DFT results

At the LDA level, 1T-NbSe2 [P-3m1, #164] shows a density of states within about 0.2 eV of the Fermi level of 0.526 states/eV per atom and a mean Fermi velocity of 5.358 10⁵ m/s.
At the r²SCAN+SOC level, WPt3 [Pm-3m, #221] shows a density of states within about 0.2 eV of the Fermi level of 1.335 states/eV per atom.
At the PBEsol level, TiIrRhIn [I-4m2] shows a density of states within about 0.2 eV of the Fermi level of 0.302 states/eV per atom, a mean Fermi velocity of 6.305 10⁵ m/s, a shear modulus (Hill average) of 91.15 GPa, a Young's modulus (Hill average) of 239.7 GPa, an elastic constant C11 of 295.0 GPa and an elastic constant C12 of 167.7 GPa.
According to optB88-vdW, ZrAuCu2 [Pmm2, #25] has a density of states within about 0.2 eV of the Fermi level of 0.519 states/eV per atom and a mean Fermi velocity of 4.826 10⁵ m/s.
According to HISS, Ni6Ge2Si [P-62m, #189] (+2% biaxial strain in the (0001) plane) has a density of states within about 0.2 eV of the Fermi level of 0.189 states/eV per atom.
According to LDA, Hf2WAg [P4/mmm, #123] has a density of states within about 0.2 eV of the Fermi level of 0.756 states/eV per atom and a mean Fermi velocity of 4.415 10⁵ m/s.
At the LDA level, SrNbIr2Al [I-4m2, #119] shows a density of states within about 0.2 eV of the Fermi level of 0.948 states/eV per atom.
According to HSE06, AgCuBi [I4mm, #107] has a density of states within about 0.2 eV of the Fermi level of 0.258 states/eV per atom and a mean Fermi velocity of 12.20 10⁵ m/s.
At the HSE06 level, Zr6PtIn [Pm-3] shows a density of states within about 0.2 eV of the Fermi level of 0.862 states/eV per atom, a shear modulus (Hill average) of 49.45 GPa, a Young's modulus (Hill average) of 129.8 GPa, an elastic constant C11 of 215.7 GPa, an elastic constant C12 of 65.18 GPa and an elastic constant C44 of 37.11 GPa.
At the TM level, PdPtH6 [R-3, #148] (+0.8% biaxial strain in the (10-10) plane) shows a density of states within about 0.2 eV of the Fermi level of 0.146 states/eV per atom, an energy relative to the unstrained cell of 0.053 meV/atom and a mean in-plane stress, positive in tension of 0.523 GPa.
According to LDA, AgAl4 [R-3m, #166] (on the lattice of CoAl4) has a density of states within about 0.2 eV of the Fermi level of 0.315 states/eV per atom.
According to PBEsol, MoAu6Zn [P4/mmm, #123] has a density of states within about 0.2 eV of the Fermi level of 0.792 states/eV per atom, a spin polarisation near the Fermi level of -18.47 %, a shear modulus (Hill average) of 21.96 GPa, a Young's modulus (Hill average) of 62.90 GPa, an elastic constant C11 of 164.6 GPa and an elastic constant C12 of 146.5 GPa.
At the PBEsol level, Ta6RuCo [Pm-3, #200] shows a density of states within about 0.2 eV of the Fermi level of 0.690 states/eV per atom, a shear modulus (Hill average) of 106.4 GPa, a Young's modulus (Hill average) of 277.6 GPa, an elastic constant C11 of 464.5 GPa, an elastic constant C12 of 123.7 GPa and an elastic constant C44 of 76.83 GPa.
At the optB88-vdW level, Sn2S3 [P-3m1, #164] (on the lattice of Sn2Se3) shows a density of states within about 0.2 eV of the Fermi level of 0.352 states/eV per atom.
At the LDA level, RhCu5 [R32, #155] shows a density of states within about 0.2 eV of the Fermi level of 0.468 states/eV per atom.
At the SCAN level, Hf2GaSb3 [P-4m2, #115] shows a density of states within about 0.2 eV of the Fermi level of 0.370 states/eV per atom.
According to WC, AgY2 [P4/mmm] has a density of states within about 0.2 eV of the Fermi level of 1.058 states/eV per atom.
At the PBEsol level, TiNiCuAl [F-43m, #216] shows a density of states within about 0.2 eV of the Fermi level of 0.509 states/eV per atom, a mean Fermi velocity of 3.144 10⁵ m/s, a shear modulus (Hill average) of 67.90 GPa, a Young's modulus (Hill average) of 179.2 GPa, an elastic constant C11 of 209.8 GPa and an elastic constant C12 of 143.2 GPa.
According to LDA, TiPdGe [P-62m, #189] has a density of states within about 0.2 eV of the Fermi level of 0.562 states/eV per atom.
According to r2SCAN, SrLaAu2Sb2 [P-3m1, #164] has a density of states within about 0.2 eV of the Fermi level of 0.352 states/eV per atom, a Drude plasma energy (mean over directions) of 2.567 eV, a Drude plasma energy (in the basal plane) of 3.030 eV, a resistivity times mean free path, ρλ (mean over directions) of 33.68 10⁻¹⁶ Ω m² and a resistivity times mean free path, ρλ (in the basal plane) of 24.95 10⁻¹⁶ Ω m².
According to SG4, InGa2S2 [R3m, #160] has a density of states within about 0.2 eV of the Fermi level of 0.266 states/eV per atom.
According to PBEsol, RuPt3 [P4/mmm, #123] has a density of states within about 0.2 eV of the Fermi level of 1.355 states/eV per atom, a shear modulus (Hill average) of 119.6 GPa, a Young's modulus (Hill average) of 316.9 GPa, an elastic constant C11 of 469.4 GPa, an elastic constant C12 of 196.1 GPa and an elastic constant C13 of 240.5 GPa.
At the PBEsol level, InAl4N4As [R3m] (remark: doubtful) shows a density of states within about 0.2 eV of the Fermi level of 0.141 states/eV per atom.
At the r²SCAN+D3(BJ) level, YRh2Sn [I4/mmm, #139] (+3% shear strain between [110] and [001]) shows a density of states within about 0.2 eV of the Fermi level of 0.358 states/eV per atom, a mean Fermi velocity of 5.867 10⁵ m/s, an energy relative to the unstrained cell of 3.584 meV/atom and a shear stress of 2.158 GPa.